Computed values

formula & method & energy of formation [eV/atom] \\
\hline
rock-salt TmS & DFT-r2SCAN & -2.21 \\